When AlSiCN in P3m1, no. 156 (ε = -2.4% along [11-20], all other strain components zero) is calculated with TASK, the theoretical energy gap is 4.18 eV. We ran HSE06 on theta-aluminum oxide and found that its theoretical energy gap is 6.58 eV. In experiments on it, the band gap is 7.4 eV (θ).